{"formula": "clean rutile GeO2 (110) surface", "case": "ordered monolayer of the carboxylic acid C5H10O2 (R-COOH → RCOO* + H*, R = butyl, H* on a surface anion), 4.2 molecules per square nanometre, with 3 in the computational cell", "xc": "rev-vdW-DF2", "remark": "not checked against measurements; sensitive to the slab's thickness; protons moved, so the layer isn't quite the equation's product", "reaction energy per molecule relative to the uncoated surface and gas-phase molecules (negative = favorable) [eV]": -2.02, "ΔE_rxn per unit area (vs uncoated surface + gas, negative if exothermic) [eV/nm²]": -8.5}
{"formula": "unsupported 8-cation-layer Hf0.5Zr0.5O2 (011) slab cleaved from the antipolar Pbca phase", "case": "6 H2O adsorbed on each side of the slab per 73 Å² cell, Hf and Zr on alternating planes, indexed to a 10.0 × 5.2 × 5.1 Å bulk cell", "xc": "one-shot HSE06 on r2SCAN+rVV10 orbitals and geometries", "remark": "this method missed its lab check; some molecules are loosely bound and turn easily; sensitive to the arrangement of H; the k-mesh can miss a band edge", "bulk-referenced ionization potential on the side with the higher vacuum level [eV]": 6.88, "IE from the bulk valence band edge (lower-E_vac face) [eV]": 6.76}
{"formula": "GaN", "case": "complex of a substitutional lithium impurity at the gallium site and a substitutional boron impurity at the gallium site, charge state -2", "xc": "r²SCAN", "remark": "such values missed their lab check", "defect-induced change in the 1s binding energy of one nitrogen atom 1.0 Å from the center of the defect (initial-state model, relative to the perfect crystal) [eV]": -1.65, "initial-state N 1s BE shift vs. the perfect crystal (avg. of 2 atoms, 2.3 Å from defect center) [eV]": -0.56, "initial-state N 1s core-level binding-energy shift relative to the perfect crystal (single atom 2.6 Å from the defect center, lower value of the 2 inequivalent sites at that distance) [eV]": -1.89, "initial-state N 1s core-level binding energy shift relative to the pristine crystal for an atom 2.6 Å from the defect center (higher value of 2 inequivalent site types at that distance) [eV]": -1.83, "defect-induced change in the 1s binding energy of one nitrogen atom 3.1 Å from the center of the defect (initial-state model, relative to the perfect crystal) [eV]": -0.52, "defect-induced change in the 1s binding energy of one nitrogen atom 3.4 Å from the center of the defect (initial-state model, relative to the perfect crystal) [eV]": -1.76}
{"formula": "sinoite (Si2N2O)", "case": "substitutional chromium impurity at the silicon site, charge -2, spin 2, about C1 symmetry, nucleus: Si with 1 O at 1.65 Å and 3 N at 1.65 to 1.76 Å, 3.22 Å from the atom with the most spin", "xc": "PBEsol on HSE06 geometries", "net spin within the atom's Voronoi cell [electrons]": 0.013}
{"formula": "a-InGaZnO (In:Ga:Zn = 2:1:3)", "case": "Zn atom (bonded to 4 O; 3.89 Å from the defect) at an O vacancy (charge +2; the missing O was bonded to 3 In and 1 Zn; nearest metals In at 2.1 Å, In at 2.4 Å, In at 2.7 Å, Zn at 2.8 Å and Zn at 3.4 Å)", "xc": "LAK on r2SCAN geometries", "remark": "such values missed their lab check; a learned potential made the glass; includes a lasting rearrangement of the glass", "⁶⁷Zn quadrupole coupling constant (C_Q) [MHz]": 22.4}
{"formula": "anatase TiO2:Y,V (1 Y and 1 V at Ti sites, 16-formula-unit cell)", "case": "space group P1, fully optimized lattice, most stable atomic arrangement found, axes referred to ideal anatase with a ≤ b", "xc": "PBEsol on r2SCAN+rVV10 geometries", "remark": "not checked against measurements", "mean Born effective charge Z*_aa of Y [e]": 3.85, "mean Born charge of yttrium in the b direction [e]": 4.44, "mean cc component of the Born effective charge tensor of Y [e]": 4.30, "mean Born effective charge Z*_aa of O [e]": -3.03, "mean Born charge of oxygen in the b direction [e]": -3.11, "mean cc component of the Born effective charge tensor of O [e]": -2.76}
{"formula": "interstitial H in amorphous In-Ga-Zn oxide (In:Ga:Zn = 1:4:1)", "case": "174-atom sample no. 7", "xc": "HISS + transition-state theory with r2SCAN prefactors", "remark": "a learned potential made the glass; the activation energy is too high, to judge by measurements", "log10 of the diffusion prefactor in cm²/s (charge +1, 100 to 400 °C)": -1.7}
{"formula": "freestanding HfO2 membrane with (101) faces and 6 cation layers, derived from the tetragonal P42/nmc polymorph", "case": "orientation indexed to a 3.6 × 3.6 × 5.2 Å cell, each surface covered with 2 H2O, 2 substitutional La at Hf sites with 1 vacant O site in each 45 Å² lateral cell, dopants in the middle of the slab", "xc": "r2SCAN+rVV10", "remark": "not checked against measurements; the doped film is only metastable", "La dopant formation energy with hexagonal La2O3 as source and monoclinic HfO2 as sink [eV per La]": -0.048}